{"formula": "BeZnSe₂", "sg": "Cm, #8", "xc": "MACE-MPA-0 (machine-learned potential)", "energy relative to the ordered Cm structure [meV/atom]": 27.78}
{"formula": "BaSrY2O5", "sg": "P-1", "case": "P-1 order with 100% unlike pairs", "xc": "DFT-HSE06", "energy relative to the ordered Cm structure [meV/atom]": -2.271}
{"formula": "In₄AlP₃SbAs", "sg": "Cc, #9", "case": "P1 chemical order, 100% hetero-pairs", "xc": "DFT (LDA)", "remark": "doubtful: it includes the strain energy of another functional's geometry", "energy relative to the ordered Cm structure [meV/atom]": 0.179}
{"formula": "Cu₂HgPbS₃Se", "sg": "P1, #1", "case": "P1 chemical order, 67% hetero-pairs", "xc": "PET-OMAD-S (machine-learned potential)", "energy relative to the ordered Cm structure [meV/atom]": -7.372}